Crystal; Space group; Case; Theory; Remark; Result
zinc-blende iron mononitride; F-43m; -; DFT (PBE); without LO-TO splitting; highest phonon wavenumber at q = 0 (without LO–TO splitting) 631 1/cm
orthorhombic AlB3N3P; Imm2; under 6 GPa pressure; rev-vdW-DF2; -; "a-axis length 5.686 Å; b-axis length 5.868 Å; lattice parameter c 4.924 Å; crystal density 2.677 g cm⁻³; nearest-neighbor distance averaged over all atoms 1.541 Å; minimum distance from N to its nearest neighbors 1.438 Å"